DFT results

Ni2O3(ClO4) (space group P-3) by DFT-r2SCAN (remark: the magnetic order is undecided) => maximum magnetic moment on an individual atom 1.69 μ_B, Js 0.08 T, FM stabilisation energy against the most favourable competing order 0.0 meV per magnetic atom
FeRuPt6 (space group Pm-3m) by DFT-r2SCAN (remark: the magnetic order is undecided) => maximum magnetic moment on an individual atom 3.58 μ_B, Js 0.36 T, absolute spin polarisation at the Fermi level 10 %, FM stabilisation energy against the most favourable competing order -65 meV per magnetic atom